Simulation summary

crystal, symmetry, case, functional, "S (900 K, doping 1e+18 cm⁻³) [μV/K]", "S (900 K, doping 1e+19 cm⁻³) [μV/K]", "S (900 K, doping 1e+20 cm⁻³) [μV/K]"
Rb5SiO4(OH), "C2/m, monoclinic", free carriers (electrons), r2SCAN+SOC, -538, -341, -157